Computed values

a-InGaZnO4 (cooling rate 3 K/ps), O atom (bonded to 2 In, 1 Ga and 1 Zn; 3.01 Å from the defect) at an O vacancy (charge 0; the missing O was bonded to 2 In and 1 Ga; nearest metals Ga at 1.6 Å, In at 1.8 Å, In at 2.4 Å, Ga at 3.3 Å and Zn at 3.4 Å) / HSE06 on r²SCAN geometries (remark: such values missed their lab check; a learned potential made the glass) / ¹⁷O C_Q: -2.93 MHz